DFT results

When Ir2LaSc2 [I4/mmm, #139] is calculated with DFT-r2SCAN, the plasma frequency is 3.49 eV, the rms Fermi velocity is 4.22 ×10⁵ m/s, the resistivity times mean free path is 18.1 ×10⁻¹⁶ Ω m², the lowest plasma frequency is 3.38 eV, the highest plasma frequency is 3.72 eV and the resistivity times mean free path along best axis is 14.7 ×10⁻¹⁶ Ω m².
We ran DFT-r2SCAN on CCuNiSc2 [P4/mmm, #123] and found that its plasma frequency is 4.42 eV, its rms Fermi velocity is 4.23 ×10⁵ m/s, its resistivity times mean free path is 11.5 ×10⁻¹⁶ Ω m², its lowest plasma frequency is 4.03 eV, its highest plasma frequency is 5.11 eV and its resistivity times mean free path along best axis is 8.95 ×10⁻¹⁶ Ω m².